First-principles data

PET-MAD-S 1.6 (machine-learned potential) predicts that In<sub>2</sub>TeS (Fdd2, no. 43) has a shear modulus (Hill average) of 15.12 GPa, a Young's modulus (Hill average) of 37.84 GPa, a highest zone-centre vibration of the computed cell of 310.8 cm⁻¹, an energy relative to the Pmn21 order of -12.10 meV/atom, a Poisson's ratio (Hill average) of 0.251 and a longitudinal speed of sound in a polycrystal of 2.879 km/s.
PBE0 predicts that In<sub>5</sub>AlP<sub>2</sub>As<sub>4</sub> (Pm, no. 6) (-0.8% isotropic strain within the (001) plane) has a computed band gap of 1.52 eV.